Rh2TiGe in Fm-3m, No. 225 by r²SCAN → ΔHf -0.71 eV atom⁻¹
NiAu2Cu5 in Pmmm by PET-OMat-S (machine-learned potential) → ΔHf 0.02 eV atom⁻¹